Simulation summary

The Sn-C pair (Sn_Si–C_Si) in silicon (charge 0, C3v symmetry, local vibrational mode: the highest of 2, 2-fold degenerate) was studied in RPBE at r2SCAN's lattice, where its ω_harm (64-site cell, 1 k-point) equals 629 1/cm.
LaPd [Cmcm] (r2SCAN structure, axes a < c < b) was studied in HSE06 hybrid DFT, where its ⟨v_F⟩ equals 6.69 ×10⁵ m/s.
Within RPBE-D3//r2SCAN+rVV10, AlCl3 adsorbed on bare monoclinic HfO2(-111) (coverage 0.76 per nm², intact) (remark: not checked against measurements; counts from the monomer, though the vapour can be largely dimers) is found to have a ΔE_ads (negative means binding) of -2.93 eV.
a single Cu adatom on the W(211) surface was studied in transition-state theory on PBEsol (remark: the same calculation in r2SCAN+rVV10 missed its lab check on barriers), where its rate constant k_hop(25 °C) per path, second easiest direction equals 0.00018 s⁻¹, its rate constant k_hop(100 °C) per path, second easiest direction equals 0.32 s⁻¹, its rate constant k_hop(250 °C) per path, second easiest direction equals 1600 s⁻¹ and its rate constant k_hop(400 °C) per path, second easiest direction equals 180000 s⁻¹.
Within ωB97M-V/SMD//B3LYP-D4, the second transition state in the aqueous cleavage of the Si-N bond of Si(NHSiH3)(OSiH3)(OH)-NHSiH3 (a cluster model of silicon oxynitride) by F⁻ (3 further explicit waters, etchant at 1 mol/L, associative path; at this point: H transfer) is found to have a Wiberg bond order (WBO) of the silicon–nitrogen bond to the leaving group of 0.49, an IAO partial charge of the central Si of 1.82 e and an IAO partial charge of the leaving nitrogen atom of -1.05 e.
Within B2GP-PLYP-D3(BJ)//ωB97X-D3(BJ), the gas-phase ion-pair formation e⁻ + Rh(MeCp) → Rh⁺ + MeCp⁻ + e⁻ (remark: not checked against measurements; an atom's spin-orbit lowering may be too small) is found to have a thermochemical threshold E_th(0 K) of 8.89 eV.
Mo(NH3)F* dissociation to Mo(NH2)F* and H* on the Mo/N termination of β-Mo2N(001) was studied in optB88-vdW//rev-vdW-DF2 (remark: this method puts whole depositions too far uphill), where its surface reaction energy ΔE, each adsorbate in its own cell equals -1.17 eV.
Within rev-vdW-DF2, the band of the symmetric C-H stretch of CH3 bonded to O (one mode per cell) at the reacting site before the step OMe* + H* → MeOH (earlier: MeOH dissociates at a bond to H) on clean Ru(0001) surface (1.0 nm² cell) is found to have a mean internuclear distance r of the bonds taking part in the stretch of 1.102 Å.
ZrO2:Cd (Pca2₁, 3.12% cation-site substitution, 1.56% of O sites vacant for charge balance) (stress-free, one quasi-random Zr31CdO63 cell) was studied in r2SCAN+rVV10, where its mean strain-clamped static permittivity, electronic plus ionic equals 24.9, its clamped static relative permittivity along a (long axis) equals 21.4, its constant-strain static dielectric constant, b-axis component equals 26.2 and its polar-axis (c) static dielectric constant, strain-clamped equals 27.1.
the gas-phase reaction BMe2(SiCl3) → BMe2 + SiCl3 was studied in PBE0-D3(BJ), where its B-Si bond distance to the departing ligand in the reactant complex equals 2.021 Å, its total Wiberg-Mayer bond order to the leaving ligand equals 0.88, its inverse compliance constant of the breaking bond equals 200 N/m, its sum of Bader atomic charges over the leaving ligand in the reactant equals 0.35 e and its electronic bond dissociation energy without fragment relaxation equals 372 kJ/mol.
the reaction NbOF(g) + e⁻ → NbO⁺(g) + F(g) + 2e⁻ was studied in r2SCAN-D4//ωB97X-D3(BJ) (remark: not checked against measurements), where its thermochemical threshold E_th(0 K) equals 13.32 eV.
The reaction O-H* + HfI4 → O-HfI3* + HI on amorphous SiO2 with 4.1 OH per nm² (1.45 nm² cell, gas at 10 Pa) was studied in transition-state theory on HSE06-D3(BJ)//r2SCAN+rVV10 (remark: r2SCAN+rVV10 missed its lab check on sticking probabilities; one patch of a glass that a learned potential made; the slab has a lower form), where its log10 of the rate constant of the reverse reaction in s⁻¹ at 250 °C equals 11.2 and its log10 of the reactive sticking coefficient at 250 °C equals 0.0.
Within RPBE//rev-vdW-DF2, the reaction Ti(N(CH3)2)2* + H* → Ti(N(CH3)2)* + HN(CH3)2* on N/Ti-terminated TiN(100) (remark: this method puts whole depositions too far uphill) is found to have a surface reaction energy ΔE, each adsorbate in its own cell of 0.94 eV.
Within optB88-vdW//r2SCAN+rVV10, the reaction Hf(NMe2)4 → C8H23HfN4* + H* (by C-H scission; Hf(NMe2)4 = tetrakis(dimethylamido)hafnium) at a full inhibitor layer of pyridine (bound by pyridine → C5H4N* + ½ H2; 4.7 per nm²) on clean Cu(111) surface (1.48 nm² cell) (remark: not checked against measurements; a product has no bond to the surface, and might desorb; the inhibitors move aside, over an unknown barrier) is found to have an energy change of reaction from isolated reactants to adsorbed products of 1.31 eV.
Within PBEsol + non-self-consistent spin-orbit coupling on rescaled r2SCAN geometries, a free-standing (110) slab, 1.48 nm thick, of IrAl [Pm-3m] (7 atomic layers, 300 K, current along [001]) (remark: not checked against measurements) is found to have a width-normalised Sharvin conductance G_Sh/W of 11.0 G₀/nm, a ballistic conductance normalised to cross-sectional area of 0.578 ×10¹⁵ S/m², a ratio of ballistic conductance per cross-sectional area to that of the bulk of 1.77 and a relative conductivity σ/σ_bulk (constant-τ approximation, same τ for both) of 1.51.
Within B2GP-PLYP-D3(BJ)//ωB97X-D3(BJ), the CF3CH⁻ + H dissociation channel of electron attachment to an isolated CF3CH2 molecule (parent molecule: 2,2,2-trifluoroethyl radical) (remark: not checked against measurements) is found to have a thermochemical threshold E_th(0 K) of 2.82 eV.
dissociation of adsorbed SiH2F into SiHF* and H* on Si-terminated t-MoSi2(112) (tetragonal) was studied in r2SCAN+rVV10//rev-vdW-DF2 (remark: not checked against measurements), where its surface reaction energy ΔE, each adsorbate in its own cell equals -0.44 eV.
Cl at the coincidence interface of Ir(111) with Si-terminated 3C-SiC(111) (substituting for Ir 0.6 Å from the interface plane, one solute atom per 0.77 nm², matched at 4:3 surface cells, rotated by 30°, SiC strained by 1.9% and 1.9%) was studied in r2SCAN meta-GGA (remark: not checked against measurements; an idealized interface, with no sites tried inside the SiC), where its segregation energy ΔE_seg from a bulk Ir substitutional site (negative if bound) equals -2.02 eV.
Within transition-state theory with Eckart tunneling on ωB97M-V//ωB97X-D3(BJ), Ni(CH2CHCH2)Cp + Si2H6 → NiHCp + CH2CHCH2SiH2SiH3 (ligand exchange, gas phase) (remark: not checked against measurements; part of the path wasn't followed, so the barrier may be higher; needs a change of spin, so may be far slower) is found to have a log10 of the high-pressure-limit rate constant (cm³ molecule⁻¹ s⁻¹) for the singlet pathway at 100 °C of -27.3, a log10 of the high-pressure-limit rate constant (cm³ molecule⁻¹ s⁻¹) for the singlet pathway at 200 °C of -24.6, a log10 of the high-pressure-limit rate constant (cm³ molecule⁻¹ s⁻¹) for the singlet pathway at 300 °C of -22.8 and a log10 of the high-pressure-limit rate constant (cm³ molecule⁻¹ s⁻¹) for the singlet pathway at 400 °C of -21.5.
the reaction CH3C* → CH2C* + H* on Rh(111) was studied in harmonic transition-state theory on r2SCAN+rVV10//rev-vdW-DF2 (remark: the same calculation in rev-vdW-DF2 missed its lab check on barriers; the slab's lower magnetic state isn't used), where its log10 of the forward rate coefficient in s⁻¹ at 200 °C equals 5.0, its log10 of the forward rate coefficient in s⁻¹ at 300 °C equals 6.4, its log10 of the forward rate coefficient in s⁻¹ at 400 °C equals 7.3 and its log10 of the reverse reaction rate per site in s⁻¹ at unit coverages and 300 °C equals 7.1.
Ru incorporated on the B sublattice (Ru_B) in cubic boron arsenide (charge +1, no free-carrier scattering) was studied in HSE06 (partly with r2SCAN force constants) + T-matrix and Boltzmann transport (remark: the same calculation in r2SCAN missed its lab check on dopants that give free carriers; from a small supercell, whose images affect the defect strongly), where its κ_L at 300 K with 1 × 10¹⁷ defects/cm³ equals 1590 W/(m K), its lattice thermal conductivity at 300 K for a defect concentration of 1 × 10¹⁸ cm⁻³ equals 1340 W/(m K), its lattice thermal conductivity at 300 K for a defect concentration of 1 × 10¹⁹ cm⁻³ equals 607 W/(m K), its lattice heat conductivity for 1 × 10²⁰ defects per cubic centimetre at 300 K equals 159 W/(m K) and its lattice thermal conductivity at 300 K for a defect concentration of 1 × 10²¹ cm⁻³ equals 48.3 W/(m K).
An O atom (bonded to 2 In and 1 Ga; 2.91 Å from the defect) at interstitial H (charge +1; as a hydroxyl; nearest metals Ga at 2.4 Å, In at 2.7 Å, In at 2.7 Å, Ga at 3.0 Å and Zn at 3.3 Å) in a-In–Ga–Zn–O with cation ratio In:Ga:Zn = 1:3:2 was studied in r2SCAN meta-GGA (remark: not checked against measurements; a learned potential made the glass; without the cell's charged background, about 0.2 eV higher per unit of positive charge; with the core hole its sign may differ), where its initial-state O 1s core-level shift (CLS) from the mean O binding energy in the defect-free film equals -0.01 eV and its ΔE_B(O 1s, initial state) with respect to the same site in the defect-free cell equals 0.35 eV.
Within B2GP-PLYP-D3(BJ)//ωB97X-D3(BJ), the gas-phase ion-pair formation e⁻ + SnH2(NH2) → SnH2⁺ (as loosely held pieces) + NH2⁻ + e⁻ (remark: not checked against measurements) is found to have a thermochemical threshold E_th(0 K) of 9.03 eV.
Within dielectric-dependent range-separated hybrid r2SCAN, an intralayer H interstitial in free-standing monolayer InSe (remark: such values missed their lab check) is found to have a charge-state transition level (+/-) referenced to the VBM of 2.02 eV, a charge-state transition level (+/-) under the CBM of 1.16 eV and a position of the +1/-1 defect transition level relative to E_vac of -4.93 eV.